Calculated properties

Calculations on the (11-20) surface of Ta3MoGa2C2 (space group P3m1) (4.6 Å film) with HISS+SOC yield an E$_{vac}$ − E$_F$ of 3.88 eV.
With r²SCAN, we obtain for the (100) surface of Sr2Pd2Ga (space group Immm) (4.3 Å film) an E$_{vac}$ − E$_F$ of 2.49 eV.
Calculations on a (111)-cut slab of Fr2WBr6 (around 12 Å in thickness, indices relative to the ordered structure's axes, outermost Br exchanged for I) with BEEF-vdW yield an E$_{vac}$ − E$_F$ of 4.28 eV.
Calculations on the (001) surface of Pd8InSn2 (space group Immm) (18.2 Å film) with GGA-PBEsol yield an E$_{vac}$ − E$_F$ of 4.82 eV.